DFT-HSE06 run on Cs2K2HgSb2 (R-3m) finished: calculated band gap = 1.30 eV